Computed values

r2SCAN meta-GGA run on Al₃CoSi₂Ti₃ (space group P-62m) finished: mean interband ε2 from 800 to 2500 nm = 31
r2SCAN meta-GGA run on AlIn₂Sr₂ (space group C2/m) finished: mean interband ε2 from 800 to 2500 nm = 22